First-principles data

monoclinic NaLiIr2O4 (P2/m, monoclinic) / DFT-PBE / calculated density 9.072 g cm⁻³ / average nearest-neighbor distance ⟨dNN⟩ 2.161 Å / lattice constant a 5.184 Å / b lattice parameter 3.233 Å / unit-cell edge length c 5.603 Å / β angle of the conventional unit cell 111.2 °
CoNi2B3 (Cmcm) / DFT (r2SCAN) / calculated density 7.408 g cm⁻³ / average nearest-neighbor distance ⟨dNN⟩ 1.928 Å / lattice constant a 2.898 Å / b lattice parameter 7.249 Å / unit-cell edge length c 8.910 Å
rutile NbO2 / DFT (r2SCAN) / calculated density 5.874 g cm⁻³ / average nearest-neighbor distance ⟨dNN⟩ 2.005 Å / lattice constant a 4.942 Å / unit-cell edge length c 2.891 Å / minimum distance from Nb to any other atom 2.005 Å [lab value: density 5.9 g/cm³ (rutile type), a = 4.846, c = 3.031 Å (rutile, high-temperature form)]
orthorhombic HfZrSn2O8 (Cmm2, orthorhombic) / DFT-PBE / calculated density 6.896 g cm⁻³ / average nearest-neighbor distance ⟨dNN⟩ 2.092 Å / lattice constant a 6.856 Å / b lattice parameter 6.864 Å / unit-cell edge length c 6.499 Å / mean Sn-site bond distance (CN = 6) 2.094 Å
orthorhombic CoNi2Sn6 (Immm, orthorhombic) / DFT-PBEsol / calculated density 8.408 g cm⁻³ / average nearest-neighbor distance ⟨dNN⟩ 2.660 Å / lattice constant a 4.362 Å / b lattice parameter 6.162 Å / unit-cell edge length c 13.06 Å / mean Sn-site bond distance (CN = 4) 2.668 Å
rhombohedral MgI2 (R-3m, rhombohedral) / PBE+D3(BJ) / calculated density 4.584 g cm⁻³ / average nearest-neighbor distance ⟨dNN⟩ 2.911 Å / lattice constant a 4.121 Å / unit-cell edge length c 20.55 Å / mean I-site bond distance (CN = 3) 2.911 Å [lab value: MgI2 (P-3m1): density 4.43 g/cm³ (observed density)]
cubic Mn6IrCoN2 (Fm-3m, cubic) / DFT-PBE / calculated density 9.526 g cm⁻³ / average nearest-neighbor distance ⟨dNN⟩ 2.034 Å / lattice constant a 7.515 Å / mean Co-site bond distance (CN = 12) 2.657 Å
trigonal Cu2InScO4 (P-3m1, trigonal) / DFT-PBEsol / calculated density 5.597 g cm⁻³ / average nearest-neighbor distance ⟨dNN⟩ 1.897 Å / lattice constant a 3.244 Å / unit-cell edge length c 11.42 Å / mean Sc-site bond distance (CN = 6) 2.119 Å